Computed values

## EuPSe3 [P21/c]
r²SCAN+rVV10 shifted to the HSE06 gap results
refractive index in the long-wavelength limit: 2.53
electronic dielectric constant: 6.42
n(589 nm): 2.88
optical birefringence (λ → ∞): 0.066
birefringence at 589 nm: 0.070
energy at which direct absorption first reaches 1 per micrometre: 2.19 eV

## Zr2Sr3O7 [I4/mmm, #139]
r²SCAN shifted to the HSE06 gap results
refractive index in the long-wavelength limit: 1.93
electronic dielectric constant: 3.73
n(589 nm): 1.97
optical birefringence (λ → ∞): 0.028
birefringence at 589 nm: 0.030
Abbe no.: 38

## Sr2H4F13P [P4_122, #91]
r²SCAN shifted to the HSE06 gap results
refractive index in the long-wavelength limit: 1.38
electronic dielectric constant: 1.89
n(589 nm): 1.38
optical birefringence (λ → ∞): 0.021
birefringence at 589 nm: 0.021
Abbe no.: 130

## BiCr3B4O12 [R32, #155]
r²SCAN+U shifted to the HSE06 gap results
refractive index in the long-wavelength limit: 2.00
electronic dielectric constant: 4.00
n(589 nm): 2.04
optical birefringence (λ → ∞): 0.082
birefringence at 589 nm: 0.088
Abbe no.: 32

## HfCuYS4 [Imma, #74]
r²SCAN shifted to the HSE06 gap results
refractive index in the long-wavelength limit: 2.83
electronic dielectric constant: 8.00
n(589 nm): 3.14
optical birefringence (λ → ∞): 0.046
birefringence at 589 nm: 0.049
energy at which direct absorption first reaches 1 per micrometre: 1.13 eV

## Ba2OS [Pnma, #62]
r²SCAN+rVV10 shifted to the HSE06 gap results
refractive index in the long-wavelength limit: 1.99
electronic dielectric constant: 3.97
n(589 nm): 2.07
optical birefringence (λ → ∞): 0.023
birefringence at 589 nm: 0.037
Abbe no.: 17

## Mo4ZrNa4O16 [I4_1/a, #88]
r²SCAN shifted to the HSE06 gap results
refractive index in the long-wavelength limit: 1.94
electronic dielectric constant: 3.78
n(589 nm): 1.99
optical birefringence (λ → ∞): 0.014
birefringence at 589 nm: 0.015
Abbe no.: 28

## BeCoFeV [F-43m, #216]
r²SCAN shifted to the HSE06 gap results
refractive index in the long-wavelength limit: 5.57
electronic dielectric constant: 31.0
n(589 nm): 6.54
energy at which direct absorption first reaches 1 per micrometre: 1.21 eV
computed absorption threshold measured from the band-gap energy: 0.00 eV
energy at which direct absorption first reaches 10 per micrometre: 1.30 eV

## SrZn2N2 [C2/m]
r²SCAN shifted to the HSE06 gap results
refractive index in the long-wavelength limit: 2.55
electronic dielectric constant: 6.52
n(589 nm): 2.79
optical birefringence (λ → ∞): 0.060
birefringence at 589 nm: 0.167
energy at which direct absorption first reaches 1 per micrometre: 1.69 eV

## UCaKBr6 [P-31c, #163]
r²SCAN+U shifted to the HSE06 gap results
refractive index in the long-wavelength limit: 1.73
electronic dielectric constant: 2.99
n(589 nm): 1.77
optical birefringence (λ → ∞): 0.022
birefringence at 589 nm: 0.026
Abbe no.: 21

## C3H9Cl3MnN2O2 [Pca21]
r²SCAN+U+rVV10 shifted to the HSE06 gap results
refractive index in the long-wavelength limit: 1.64
electronic dielectric constant: 2.70
n(589 nm): 1.66
optical birefringence (λ → ∞): 0.034
birefringence at 589 nm: 0.037
Abbe no.: 45

## MnCu5F12 [C2/m, #12]
r²SCAN+U shifted to the HSE06 gap results
refractive index in the long-wavelength limit: 1.77
electronic dielectric constant: 3.13
n(589 nm): 1.99
optical birefringence (λ → ∞): 0.120
birefringence at 589 nm: 0.129
energy at which direct absorption first reaches 1 per micrometre: 2.37 eV

## VNICl3 [P-1]
r²SCAN+U+rVV10 shifted to the HSE06 gap results
refractive index in the long-wavelength limit: 2.24
electronic dielectric constant: 5.03
n(589 nm): 2.47
optical birefringence (λ → ∞): 0.670
birefringence at 589 nm: 0.846
energy at which direct absorption first reaches 1 per micrometre: 2.43 eV

## Cs2Se [Pnma]
r²SCAN+rVV10 shifted to the HSE06 gap results
refractive index in the long-wavelength limit: 2.01
electronic dielectric constant: 4.04
n(589 nm): 2.12
optical birefringence (λ → ∞): 0.034
birefringence at 589 nm: 0.045
Abbe no.: 11

## Co7O12As2 [Imma, #74]
r²SCAN+U shifted to the HSE06 gap results
refractive index in the long-wavelength limit: 2.00
electronic dielectric constant: 4.01
n(589 nm): 2.05
optical birefringence (λ → ∞): 0.036
birefringence at 589 nm: 0.040
Abbe no.: 26

## CsRb2PbBr5 [Immm]
r²SCAN shifted to the HSE06 gap+SOC results
refractive index in the long-wavelength limit: 1.83
electronic dielectric constant: 3.35
n(589 nm): 1.94
optical birefringence (λ → ∞): 0.125
birefringence at 589 nm: 0.248
Abbe no.: 5.7